1. Rh2CuPb (Fm-3m): DFT-r2SCAN lowest zone-centre optic mode frequency (negative when imaginary) 148.4 cm⁻¹
2. atokite (SnPd3), under biaxial strain of +2.4% in the (001) plane: DFT-r2SCAN lowest zone-centre optic mode frequency (negative when imaginary) 85.28 cm⁻¹